First-principles data

Cs₂LiFeCl₆ [#225], (110) slab, d_slab = 10.6 Å
functional: HSE12s
remark: not the ground state
net magnetic moment: 0.5 μB per atom

Ta2W3Si10 [C2/m], (001) surface, 10.2 Å film
functional: WC
density of states within about 0.2 eV of the Fermi level: 0.394 states/eV per atom

LaYTa₂O₈ [#5]
functional: DD-RSH-CAM
theoretical band gap: 6.7 eV

InGa₂As₂Sb [#119], (100) slab, d_slab = 6.3 Å
functional: HSE
remark: doubtful: it includes the strain energy of another functional's geometry
surface energy: 0.6 J/m²

Ti2Mo2SeTe7 [P3m1], Bi substituting for Te (site 2 of 7), 1 in 21
functional: r2SCAN+SOC
remark: doubtful: it includes the strain energy of another functional's geometry
substitution energy: 1.4 eV

Ti₂In₅, (100)-oriented slab, ~10 Å thick, outermost In replaced by Ga
functional: GGA-PBEsol
net magnetic moment: 0.1 μB per atom

Pb₆SeTe₅ [#47], neutral Te vacancy defect (site 3 of 3), relative to the pure elements, supercell of 24 atoms
functional: r2SCAN+rVV10
remark: doubtful: it includes the strain energy of another functional's geometry
formation energy: 2.5 eV

CaTi₂WO₈ [#12], (100) slab, d_slab = 10.5 Å
functional: HSE
surface energy: 0.6 J/m²

FeSi-type RuSi [P213], Pt substituting for Si, 1 in 16
functional: LDA
theoretical gap between filled and empty levels: 0.000 eV

ZrAuAl₂, (001)-oriented slab, roughly 13 angstroms thick, using the ordered phase's crystallographic axes, outermost aluminum atoms replaced by indium
functional: HSE
work function: 4.1 eV

UV2 [Fd-3m], Lu substituting for U, 1 in 8
functional: PBEsol+SOC
substitution energy: 0.6 eV

NbSn2S6 [R-3], neutral Sn-on-Nb antisite, 36-atom cell, from the pure elements
functional: r2SCAN+D3(BJ)
formation energy: 1.7 eV